## α-quartz silicon dioxide, Hf substituting for Si, charge 0, atom: O with 1 Si at 1.61 Å and 1 Hf at 1.92 Å, 1.9 Å from the defect
HSE06 ΔSCF on r²SCAN geometries results
remark: such values missed their lab check; r2SCAN's shift here is over 25% off that measured for like bonds
binding-energy shift of the O 1s photoemission peak from its position in the defect-free material: -0.93 eV